## Si(100)-(2×1), with one H on each dimer atom, reaction Si-H* + La(iPrCp)3 → Si-La(iPrCp)2* + iPrCpH (ligand exchange on a hydrogen-ended surface), 1.18 nm² cell
r²SCAN+rVV10 results
length of the new lanthanum–silicon bond in the reaction product: 3.16 Å